First-principles data

crystal  symmetry  system  method  remark  configuration coordinate displacement ΔQ for the -1/-2 transition [amu^½ Å]  ΔR_max between charge states -1 and -2 [Å]
monoclinic HfO2  P21/c  In on Hf's site next to Lu on Hf's site, net spin 1 μB at charge -1 and 0 μB at charge -2, in a metastable form at charge -1  HISS  one charge is never the lowest (negative U); the pair isn't bound at some charges  3.75  0.18